Computed values

The band of the rock of SiH3 bonded to Si (2 modes per cell) at the reacting site after the step SiH4(g) → SiH3* + H* (at the two atoms of one dimer (bare Si and bare Si)) on clean, 2×1-reconstructed (001) face of silicon (2.4 nm² cell) was studied in r2SCAN+rVV10 (remark: not checked against measurements; this method's intensities are noisy on Si and Ge, and weak ones by twofold or more; the product may have lower forms), where its infrared intensity per cell for polarization perpendicular to the surface equals 0.7 km/mol.
The band of the O-H stretch of weakly hydrogen-bonded OH bonded to Si (the lower in wavenumber of 2 such; one mode per cell) at the reacting site after the step Hf-O-H* + ZrCl4 → Hf-O-ZrCl3* + HCl (earlier: HfCl4 binds at O-H and loses Cl as HCl, then H2O replaces the grafted group's Cl with OH, releasing HCl (three times)) on α-cristobalite SiO2(101) with 4.9 single silanols per nm² (1.6 nm² cell) was studied in rev-vdW-DF2 (remark: not checked against measurements; the product may have lower forms), where its infrared intensity per cell for polarization perpendicular to the surface equals 180 km/mol.